formula	space group	theory	result
titanium vanadium ruthenium germanide Ti2VRu6Ge3	I4/mmm	DFT-PBEsol	mass density 9.99 g cm⁻³; energy above the lowest-energy combination of other phases -1 meV/atom; DOS at EF 0.23 per eV per atom
indium silicide In7Si	Im-3m	DFT-r2SCAN	mass density 6.85 g cm⁻³; energy above the lowest-energy combination of other phases 196 meV/atom; cohesive energy per atom 2.49 eV atom⁻¹; DOS at EF 0.50 per eV per atom
nickel zirconium sulfide Ni2ZrS4	P21/m	r²SCAN+rVV10	mass density 4.91 g cm⁻³; energy above the lowest-energy combination of other phases 39 meV/atom; cohesive energy per atom 5.03 eV atom⁻¹; DOS at EF 0.24 per eV per atom
FMgPSr	R-3m	DFT-r2SCAN	mass density 3.26 g cm⁻³; energy above the lowest-energy combination of other phases 18 meV/atom; cohesive energy per atom 4.24 eV atom⁻¹
ClCsO6Ru	P-1	DFT-r2SCAN	mass density 3.37 g cm⁻³; energy above the lowest-energy combination of other phases 53 meV/atom; cohesive energy per atom 3.67 eV atom⁻¹
delafossite CuInO2	-	DFT-r2SCAN	mass density 6.39 g cm⁻³; cohesive energy per atom 4.32 eV atom⁻¹
LiCa6Ni5N6	P2/m	DFT-r2SCAN	mass density 3.89 g cm⁻³; energy above the lowest-energy combination of other phases -10 meV/atom; cohesive energy per atom 4.45 eV atom⁻¹
BiSb2S5	C2	r²SCAN+rVV10	mass density 5.05 g cm⁻³; energy above the lowest-energy combination of other phases 16 meV/atom; cohesive energy per atom 3.27 eV atom⁻¹
ordered Sr2Hf0.5Ti0.5O4	P4/mbm	DFT-r2SCAN	mass density 5.82 g cm⁻³; energy above the lowest-energy combination of other phases 16 meV/atom; cohesive energy per atom 6.31 eV atom⁻¹
zinc iron nitride ZnFe3N4	P-43m	DFT-r2SCAN	mass density 5.48 g cm⁻³; energy above the lowest-energy combination of other phases 68 meV/atom; cohesive energy per atom 4.38 eV atom⁻¹; DOS at EF 0.34 per eV per atom
lanthanum oxide La3O4	R-3m	DFT-r2SCAN	mass density 6.45 g cm⁻³; energy above the lowest-energy combination of other phases 16 meV/atom; cohesive energy per atom 6.80 eV atom⁻¹; DOS at EF 0.10 per eV per atom
lutetium oxide Lu4O5	P-3	DFT-r2SCAN	mass density 9.60 g cm⁻³; energy above the lowest-energy combination of other phases 87 meV/atom; cohesive energy per atom 6.99 eV atom⁻¹; DOS at EF 0.09 per eV per atom